1. Mg5TeSe3S (Cm, monoclinic): HSE06+D3 minimum swap energy ΔE_swap over pairs of unlike atoms 6.58 eV